HSE06 gives interstitial Ta in diamond cubic Si [Fd-3m] (charge +1, spin 1, about C3v symmetry, nucleus: Si with 4 Si at 2.33 to 2.46 Å and 1 Ta at 2.44 Å, 2.44 Å from the atom with the most spin) (remark: the ground state is unsure; sensitive to the k-mesh) a net spin on the atom (in its Voronoi cell) of 0.040 electrons, a net s spin on the atom (in its PAW sphere) of -0.002 electrons, a net p spin on the atom (in its PAW sphere) of -0.002 electrons and a net d spin on the atom (in its PAW sphere) of 0.006 electrons.
B2GP-PLYP-D3(BJ)//ωB97X-D3(BJ) gives the dissociative attachment process e + CF3Br → Br + CF3⁻ in the gas phase (remark: not checked against measurements) a thermochemical threshold energy at 0 K of 1.19 eV.
scalar-relativistic r2SCAN gives an isolated pair of neutral K and Cr atoms (lowest electronic state found, spin-unrestricted) an expectation value of S² (1.8 Å apart) of 8.86, an expectation value of S² (2 Å apart) of 8.90, an expectation value of S² (2.2 Å apart) of 8.92, an expectation value of S² (2.4 Å apart) of 8.93, an expectation value of S² (2.6 Å apart) of 8.94 and an expectation value of S² (2.8 Å apart) of 8.98.
ωB97M-V//r2SCAN+rVV10 gives the etch reaction MgCl2(s) + H2(g) → MgHCl(g) + HCl(g) of bulk MgCl2 [R-3m] (remark: only r2SCAN+rVV10 has a lab check's verdict) an overall reaction energy per atom removed of 4.47 eV.
ωB97X-D3(BJ) predicts that gaseous Ta(CH2Ph)Cl4 (name: (benzyl)tetrachlorotantalum) has a largest Cl-Ta-Cl angle of 171 degrees.
r²SCAN gives N on O's site in amorphous InGaZnO4 (at an O site originally bonded to Zn at 1.97 Å, In at 2.06 Å, In at 2.20 Å, In at 2.21 Å) (remark: a learned potential made the glass; not checked against measurements, and a related check on crystals missed; a single hole may be bound too weakly; one site in one model; the holes would rather be in the valence band) an effective correlation energy U of 0.85 eV.
r²SCAN predicts that a vacancy of Ga in β-Ga2O3 [C2/m] (on the Ga site with 4 O neighbours at a mean 1.84 Å, net spin 2 μB at charge +1 and 1 μB at charge 0) (remark: the same atoms are lower as another defect; one charge is never the lowest (negative U); the spin is unsure; such values missed their lab check) has an effective phonon energy (charge +1, along the +1/0 configuration coordinate) of 29 meV, a relaxation energy (charge 0, from the geometry of charge +1) of 0.99 eV, a Huang Rhys factor (charge 0, from the geometry of charge +1) of 26, an effective phonon energy (charge 0, along the +1/0 configuration coordinate) of 32 meV and an emission width at 0 K (electron capture at charge +1) of 0.44 eV.
r2SCAN+rVV10 gives the reaction C6H11O* + H2 → C6H12O + H* at a full inhibitor layer of 3-hexyne (bound by hexyne + H* → C6H11*; 2.7 per nm²) on amorphous TiO2 with 4.1 OH per nm² (1.46 nm² cell) (remark: one patch of a glass that a learned potential made) a length of the new H-Ti bond in the product of 1.71 Å.
ωB97M-V without VV10//ωB97X-D3(BJ) predicts that gaseous IrS (name: iridium monosulfide) has a dipole moment of 2.61 D.
optB88-vdW//rev-vdW-DF2 predicts that Al(CH3CH(CH2)CH3)3 adsorbed on the Al-terminated RuAl(100) surface (remark: the same calculation in rev-vdW-DF2 missed its lab check on binding energies) has a harmonic free energy of adsorption at 10 Pa (200 °C) of -0.13 eV, a harmonic free energy of adsorption at 10 Pa (300 °C) of 0.19 eV and a harmonic free energy of adsorption at 10 Pa (400 °C) of 0.50 eV.
LAK + Boltzmann transport with a constant mean free path predicts that PtTl2 [I4/mcm] (r2SCAN-relaxed structure) (remark: the same calculation in r2SCAN missed its lab check) has an apparent carrier density from the size of the mean Hall coefficient at 295 K of 1.29 ×10²² cm⁻³ and a Hall mobility at 295 K per nm of mean free path of 2.89 cm²/(V s).
r²SCAN predicts that N at a vacancy trap on the Au sublattice of AuAl2 [Fm-3m] (N coordination: 4 Al, incl. E_f(V_Au) vs. elemental Au, N source: N2 gas) (remark: not checked against measurements) has a solution energy (without zero-point energy) of 1.98 eV and a solution energy (with zero-point energy) of 1.98 eV.